{"compound": "NaTlSe3", "space_group": "Cm", "method": "DFT (PBEsol)", "highest zone-centre vibration of the computed cell [cm⁻¹]": 219.3}
{"compound": "CsNdO₂", "space_group": "R3̄m", "system": "at 4 GPa", "method": "DFT (PBEsol)", "remark": "doubtful", "shortest distance from O to its first shell of neighbours [Å]": 2.349, "longest distance from O to its first shell of neighbours [Å]": 2.349, "change in volume [%]": -4.614}
{"compound": "MgCdZn₂Se₂S₂", "space_group": "C2", "method": "r²SCAN+D3(BJ)-ATM", "volume [Å³/atom]": 23.0}
{"compound": "Ta₂FeZn₃", "space_group": "R3̄m", "method": "MACE-MPA-0 (machine-learned potential)", "remark": "not the ground state", "volume [Å³/atom]": 14.6}